Within hybrid DFT (HSE06), Al2AsP (P-4m2) is found to have a computed smallest valence-to-conduction band separation at the same k-point of 2.11 eV and a computed fundamental gap including spin–orbit effects of 1.82 eV. Within hybrid DFT (HSE06), AlLa3O6 (Cmc2_1, #36) (temperature: 300) is found to have a κL along c at 300 K (HSE06, phonon BTE) of 3.72 W/(m K). Within DFT (r2SCAN), BaCa2Ge4 (Immm, #71) is found to have a volume of 26.2 Å³/atom. AlC4V8 (C2/m, #12) was studied in DFT (r2SCAN) (remark: the magnetic order is undecided), where its net magnetization equals 0.05 μ_B/atom. Within DFT (r2SCAN), the (131) surface of Th5Cu6 (Cmmm) is found to have an E_surf of 1.23 J m⁻². The (010) face of MgTe3Zn2 (Cmc2_1, #36) was studied in r²SCAN+rVV10, where its E_surf equals 0.40 J m⁻². As4BeCdSi2 (I-4, #82) (temperature: 600, bands: hse06, carriers: holes, doping: 19) was studied in strained cells' levels (r²SCAN, without spin-orbit coupling), where its hole deformation potential equals 2.4 eV. Within DFT (r2SCAN), C2FeY2 (Pnma, #62) is found to have a computed band gap of 0.00 eV. Within DFT (r2SCAN), the (100) face of Hf2O7Sr3 (Cmcm, #63) is found to have an ionization potential (IP) of 4.35 eV. Within r²SCANh, of the electrons alone, at long wavelengths, Bi24B2O39 (P1) is found to have a birefringence of 0.028 and a refractive index (RI) of 2.276. Ag2CdSiTe4 (I-4, #82) (carriers: holes, per-atom: 0.1) was studied in DFT (r2SCAN), where its r2SCAN-calculated critical temperature for superconductivity at a hole doping level of 0.1 per atom equals 0.6 K, its r2SCAN superconducting transition temperature from anisotropic theory with 0.1 holes per atom equals 0.6 K, its r2SCAN electron-phonon coupling constant λ at a doping of 0.1 holes per atom equals 0.47 and its ω_log (r2SCAN, 0.1 holes/atom) equals 7.0 meV. Within r²SCAN, from the optical spectrum, Au4Rb3 (Cmcm, #63) is found to have a free-carrier plasma energy of 3.16 eV.